AlAg₂Y in P6₃/mmc, No. 194 by vdW-DF (remark: doubtful: it includes the strain energy of another functional's geometry) -> formation energy -0.31 eV/atom
WMoY₂O₈ in C2, No. 5 by OFR2 (remark: doubtful: it includes the strain energy of another functional's geometry) -> formation energy -2.80 eV/atom
BiLi₂Rb₄Sb in Amm2, No. 38 by BEEF-vdW -> formation energy -0.44 eV/atom
Hf2N2S in P63/mmc by DFT-PBEsol -> formation energy -1.92 eV/atom
IrCd2 in Fm-3m by DFT (LDA) -> formation energy 0.45 eV/atom
IrRhMo₂ in Pmmm, No. 47 by PET-OMAD-S (machine-learned potential) -> formation energy -0.24 eV/atom
GaRhV₂ in P4/mmm, No. 123 by DFT (r2SCAN) -> formation energy -0.39 eV/atom
W₃P₂N in R32, No. 155 by DFT-PBEsol -> formation energy -0.19 eV/atom
Ni₅Mn in P6̄m2, No. 187 by DFT (LDA) -> formation energy 0.02 eV/atom
Pt4Se3S5 in P3m1 by rVV10 -> formation energy -0.42 eV/atom
Cd7ZnS8 in P3m1 by DFT (r2SCAN) -> formation energy -0.83 eV/atom
Zr2AuAs4 in P-4m2 by hybrid DFT (HSE06) -> formation energy -0.80 eV/atom
KRbLiAs in F4̄3m, No. 216 by AM05 -> formation energy -0.16 eV/atom
BiZnMgK₃O₆ in C2, No. 5 by DFT (LDA) (remark: doubtful: it includes the strain energy of another functional's geometry) -> formation energy -1.70 eV/atom
LaInSe3 in P21/m by rev-vdW-DF2 -> formation energy -1.21 eV/atom
BiGaK₂O₄ in P2/m, No. 10 by MACE-MPA-0 (machine-learned potential) -> formation energy -1.54 eV/atom
OsLaSi₃ in I4mm, No. 107 by revTPSS -> formation energy -0.70 eV/atom
W₃Ti in P4/mmm, No. 123 by hybrid DFT (HSE06) -> formation energy 0.01 eV/atom
WTaS₂Te₂ in P3m1, No. 156 by rVV10 -> formation energy -0.50 eV/atom
WAlN₃ in P2₁/m, No. 11 by DFT (r2SCAN) -> formation energy -0.70 eV/atom
Sn₂Nb₃S₅Se₅ in P3m1, No. 156 by r2SCAN+D3(BJ) -> formation energy -0.82 eV/atom
ordered Sn₀.₆Si₀.₄ in R3m, No. 160 by DFT (r2SCAN) -> formation energy 0.14 eV/atom
BSiAsN₄ in R3, No. 146 by DFT-PBEsol -> formation energy -0.45 eV/atom
NbLuS₂O₂ in C2, No. 5 by DFT-PBEsol -> formation energy -2.12 eV/atom